DFT results

Within HSE06, the AgZnInSe3(010) surface (space group Cm) (AgZnInSe3-terminated, with AgZnInSe3 beneath, from the bulk band edges) is found to have an EA of 4.7 eV.
Within r2SCAN+U, the NiHfF6(100) surface (space group Fm-3m) (terminated by a half-occupied layer of F, with NiHfF4 beneath, from the bulk band edges) is found to have an EA of 3.8 eV.
Experimentally, CsI (Pm-3m) has an electron affinity of 0.1 eV. Within r2SCAN+rVV10, the CsCl-type CsI(100) surface (space group Pm-3m) (terminated by a half-occupied layer of Cs, with I beneath, from the bulk band edges) is found to have an EA of -0.8 eV.
Within r2SCAN, the (001) surface of KGdMo2O8 (space group P-1) (ending in K over O, from the bulk band edges) is found to have an EA of 2.2 eV.